First-principles data

Task: estimate the HSE06 + spin-orbit coupling result for chalcopyrite zinc germanium arsenide in I-42d.
Answer: undoped Seebeck coefficient (600 K) -550 μV/K and undoped Seebeck coefficient (900 K) -349 μV/K

Q: What does r2SCAN + spin-orbit coupling give for MgZn2P2 in P-3m1 (remark: The undoped crystal's own electrons and holes change the coefficient by 10 μV/K or more up to 10¹⁸ per cm³ at 900 K, and the second set's often at heavier doping and lower temperature too. Those values hang on the gap, and on giving electrons and holes the same relaxation time. r2SCAN usually makes a gap too narrow. HSE06 gives these bands a gap of 1.22 eV)?
A: The undoped Seebeck coefficient (a, 600 K) is -485 μV/K, the undoped Seebeck coefficient (a, 900 K) is -347 μV/K, the undoped Seebeck coefficient (c, 600 K) is -432 μV/K and the undoped Seebeck coefficient (c, 900 K) is -241 μV/K.

Task: estimate the HSE06 + spin-orbit coupling result for BiCuSnS4 in Imma.
Answer: undoped Seebeck coefficient (a, 300 K) -346 μV/K, undoped Seebeck coefficient (a, 600 K) -190 μV/K, undoped Seebeck coefficient (a, 900 K) -146 μV/K, undoped Seebeck coefficient (b, 300 K) -196 μV/K, undoped Seebeck coefficient (b, 600 K) -85 μV/K and undoped Seebeck coefficient (b, 900 K) -60 μV/K

Task: estimate the r2SCAN + spin-orbit coupling result for tantalum dioxide in Pbca (remark: The undoped crystal's own electrons and holes change the coefficient by 10 μV/K or more up to 10²¹ per cm³ at 300 K, up to 10²¹ at 600 K and up to 10²¹ at 900 K, and the second set's often at heavier doping and lower temperature too. Those values, of which some even have their sign reversed, hang on the overlap, and on giving electrons and holes the same relaxation time. r2SCAN can close a real gap. HSE06 gives these bands a gap of 0.45 eV).
Answer: undoped Seebeck coefficient (c, 300 K) -92 μV/K, undoped Seebeck coefficient (c, 600 K) -108 μV/K and undoped Seebeck coefficient (c, 900 K) -111 μV/K